C6H5ON2Cl [P2_1/c] / r2SCAN+rVV10 / shear modulus 7 GPa / Young's modulus 19 GPa
calcium dioxide [Pa-3] / r2SCAN meta-GGA / shear modulus 18 GPa / Young's modulus 52 GPa
YNiAl4Ge2 [R-3m] / r2SCAN meta-GGA / shear modulus 66 GPa / Young's modulus 160 GPa
barium fluorogermanate [R-3m] / r2SCAN+U / shear modulus 28 GPa / Young's modulus 72 GPa
TcPd2 [Immm] / r2SCAN meta-GGA / shear modulus 95 GPa / Young's modulus 244 GPa
CuScS2 [P3m1] / r2SCAN meta-GGA / shear modulus 41 GPa / Young's modulus 107 GPa
Ca11Pb(O2)6F12 [P1] / r2SCAN meta-GGA / shear modulus 41 GPa / Young's modulus 107 GPa
α-quartz-type gallium orthoarsenate [P3_121] / r2SCAN meta-GGA / shear modulus 23 GPa / Young's modulus 57 GPa